compound, symmetry, system, theory, remark, lattice thermal conductivity (LTC) at T = 200 K [W/mK], lattice thermal conductivity (LTC) at T = 400 K [W/mK], lattice thermal conductivity (LTC) at T = 600 K [W/mK]
zinc-blende carborundum, -, "Pt_C, charge state +2, free-carrier scattering neglected, defect concentration 1 × 10²⁰ cm⁻³", PBEsol (partly with r2SCAN force constants) + T-matrix and Boltzmann transport, "the same calculation in r2SCAN missed its lab check on dopants that give free carriers; the defect's scattering is probably a little low; from a small supercell, whose images affect the defect strongly", 185, 135, 104
IGZO, No. 160, "Fe_Ga, ordered structure, neutral defect, 5 unpaired electrons, defect concentration 1 × 10²⁰ cm⁻³, directionally averaged", PBEsol (partly with r2SCAN force constants) + T-matrix and Boltzmann transport, "the same calculation in r2SCAN missed its lab check; leaves out scattering by the defect's spin or reorientation; the real, disordered material conducts heat much less well", 40.3, 16.1, 9.94